Calculations on an O atom (bonded to 1 Ga and 3 Zn; 2.90 Å from the defect) at an O vacancy holding one H (charge -1; as H on metal; the missing O was bonded to 4 Zn; nearest metals Zn at 1.9 Å, Zn at 2.1 Å, Zn at 2.1 Å, Zn at 2.8 Å and Zn at 3.0 Å) in amorphous In-Ga-Zn oxide (In:Ga:Zn = 1:1:4) with r2SCAN (remark: such values missed their lab check; a learned potential made the glass; it may ionize in a larger cell; metals trap two of the electrons, and in HSE06 such forms are almost never as stable as charge +1) yield a ¹⁷O quadrupolar coupling constant C_Q of 2.30 MHz and an asymmetry parameter η of the electric field gradient tensor of 0.77.

Calculations on interstitial oxygen in low-density amorphous InGaZnO$_4$ (5.53 g/cm³) (at a site where it rests at charge 0 as a peroxide ion, with O bonded to Zn at 2.06 Å, Ga at 2.23 Å, In at 2.43 Å, and O bonded to Zn at 2.03 Å, In at 2.19 Å) with HISS (remark: a learned potential made the glass; not checked against measurements, and a related check on crystals missed; a single hole may be bound too weakly; one site in one model) yield a (−/0) charge transition level below the CBM of 1.61 eV, a (2−/−) charge transition level below the CBM of 1.11 eV, a (−/0) charge transition level above the VBM of 1.96 eV and a (2−/−) charge transition level above the VBM of 2.46 eV.

Calculations on the gas-phase reaction Rh(EtCp)(C2H4)2 + NH3 → Rh(NH2)(C2H4)2 + EtCpH with CCSD(T)//PBE0-D3(BJ) (remark: not checked against measurements) yield an enthalpy change of the reaction at 298 K of 221.1 kJ mol⁻¹.

With detailed balance with unit sticking on optB88-vdW//rev-vdW-DF2, we obtain for SiI3CH2CHCH2 adsorbed on Ni-terminated δ-Ni2Si(100) (axes b < a < c) (remark: the same calculation in rev-vdW-DF2 missed its lab check on binding energies; some starts fell apart, so it may be short-lived) a log10 of the thermal desorption rate constant k$_{des}$ in s⁻¹ at 200 °C of -5.7, a log10 of the thermal desorption rate constant k$_{des}$ in s⁻¹ at 300 °C of -1.3 and a log10 of the thermal desorption rate constant k$_{des}$ in s⁻¹ at 400 °C of 1.8.

With CCSD(T)//PBE0-D3(BJ), we obtain for the gas-phase reaction TiCpEt3 → TiCpEt2 + Et a ΔH$_{diss}$(298 K) of the bond of 222.9 kJ mol⁻¹.

With ωB97M-V/C-PCM//B3LYP-D4, we obtain for Ge–Si oxidation by HO$_2$⁻(aq) in SiGe modeled as the Ge(SiH$_3$)(OH)$_2$-SiH$_3$ cluster (3 extra explicit H2O, [etchant] = 1 M, multistep oxidation pathway) (remark: this method missed its lab check) a free energy of the pre-reaction complex with respect to the isolated reactants at 25 °C of 12.3 kJ mol⁻¹, a relative free energy ΔG of the adduct IM1 at 25 °C (separated reactants taken as zero) of -0.1 kJ mol⁻¹, a Gibbs energy of the second transition state relative to the separated reactants (Si-O forms and Ge-O breaks, 25 °C) of 16.4 kJ/mol, a Gibbs energy of the second intermediate relative to the separated reactants (with the bond whole, 25 °C) of -5.7 kJ/mol, a G(TS3, Ge-Si breaking) − ΣG(isolated reactants) at 25 °C of -0.1 kJ mol⁻¹ and a Gibbs energy of the third intermediate relative to the separated reactants (with the bond broken and nothing in its place, 25 °C) of -32.8 kJ/mol.

Calculations on Er-doped rutile TiO$_2$ with 1 Er replacing Ti and 1 interstitial H per 8 formula units (space group P1, lowest-energy configuration sampled, fully relaxed at zero pressure, a ≤ b in the parent rutile frame) with LDA (remark: not checked against measurements) yield a unit-cell edge length a of 4.550 Å, a b-axis length of 4.708 Å, a length of lattice vector c of 2.989 Å, a cell volume divided by the number of formula units of 31.98 Å^3 and a maximum deviation from 90° of the angles between lattice vectors of 2.4 degrees.

With transition-state theory on HSE06-D3(BJ)//r2SCAN+rVV10, we obtain for the reaction O-H* + InCp → O-In* + CpH (InCp = (cyclopentadienyl)indium) on amorphous SiO$_2$ with 4.1×10¹⁴ OH/cm² (1.45 nm² surface unit cell, gas-phase pressure of 10 Pa) (remark: not checked against measurements; one patch of a glass that a learned potential made; the slab has a lower form) an E$_a$ for desorption of the gaseous product (Arrhenius, 250 °C) of 0.48 eV and a log10 k$_{des}$ (k$_{des}$ in s⁻¹) for the gaseous product at 250 °C of 11.2.

With HISS, we obtain for a C substitutional on O in β-Ga$_2$O$_3$ (3-coordinate O site, mean O–Ga bond length 1.87 Å, spin-only moments 1 μB (charge +5) and 0 μB (charge +4)) (remark: it has rearranged away from the named sites; the same atoms are lower as another defect; an unsure charge correction) a generalized coordinate change ΔQ, charge states +5/+4 of 10.41 amu^½ Å and a maximum atomic displacement between charge states +5 and +4 of 1.09 Å.

Calculations on a C atom (bonded to H and 2 C, and to Ru of the surface; one of 3 alike) of intact adsorbed pyridine on bare, unpassivated (110) RuAl (surface coverage 1.00 nm⁻²) with PBEsol ΔSCF on r2SCAN+rVV10 geometries (remark: not checked against measurements) yield a core-level C 1s binding-energy shift (relative to C bonded to H and 2 C in gaseous pyridine, 1.39 and 1.39 Å from its heavy neighbours, after adding the adsorbate-free surface's work function) of -2.00 eV.

With r2SCAN+rVV10, we obtain for MeOH adsorbed on Si0.5Ge0.5(100)-(2×1), with one H on each dimer atom (coverage 0.82 per nm², intact) (remark: one random arrangement of the alloy) a total Bader charge summed over the adsorbate atoms, net of nuclear charge of -0.03 e and an adsorption-induced vacuum level shift of -0.25 eV.

Calculations on Sn_Ga-H complex near the a-SiO$_2$/a-InGaZnO$_4$ interface (2.6 Å deep in a-InGaZnO$_4$, measured from interface 1) with HSE06 (remark: one site in one model) yield a spin-only total magnetic moment of the supercell, charge state +2 of 0.00 μB.

Calculations on polar orthorhombic (Pca21) HfO2 with Ce on 6.25% of the cation sites ((001) film at 0% biaxial strain, one quasi-random Hf30Ce2O64 cell, uniform polarization reversal through the tetragonal structure) with HSE06 on r2SCAN+rVV10 geometries (remark: not checked against measurements) yield a barrier height for polarization switching of 69.9 meV per formula unit.

Calculations on the V_Si–H complex in Mo$_3$Si (Pm$\bar{3}$n) (H neighboring 3 Mo, incl. Si vacancy formation, μ_H from H$_2$(g), μ_Si from pure Si) with r2SCAN+rVV10 on rescaled r2SCAN geometries (remark: not checked against measurements) yield a solution energy E$_{sol}$ excluding zero-point energy of 3.48 eV and a solution energy including r2SCAN zero-point energy of 3.51 eV.

Calculations on Pt(PF$_3$)$_4$* decomposition to Pt(PF$_3$)$_3$* + PF$_3$* on an Si-terminated PtSi(011) slab with axes labelled so that b < a < c with harmonic transition-state theory on optB88-vdW//rev-vdW-DF2 (remark: the same calculation in rev-vdW-DF2 missed its lab check on barriers; DFT didn't follow the whole path) yield a log10 of the forward rate constant in s⁻¹ at 200 °C of 7.9, a log10 of the forward rate constant in s⁻¹ at 300 °C of 8.7, a log10 of the forward rate constant in s⁻¹ at 400 °C of 9.3, a log10 of the reverse rate constant in s⁻¹ at 300 °C, per site at unit coverages of 2.3 and a log10 γ at 300 °C, γ = reaction probability per gas-surface collision of -2.6.

Calculations on the gas-phase reaction [ZnMe(SH)]2 → 2 ZnMe(SH) with a collision-limit estimate on PBE0-D3(BJ) (remark: not checked against measurements) yield a log₁₀ of the upper-bound high-pressure-limit rate coefficient in s⁻¹ at 200 °C of 9.5, a log₁₀ of the upper-bound high-pressure-limit rate coefficient in s⁻¹ at 300 °C of 11.0 and a log₁₀ of the upper-bound high-pressure-limit rate coefficient in s⁻¹ at 400 °C of 12.1.